First-principles data

Q: What does r2SCAN+rVV10 give for a small hole polaron in BiSb$_{7}$Te$_{12}$ [C2/m] (remark: no self-trapped carrier was found)?
A: The E$_{trap}$ is 0.00 eV.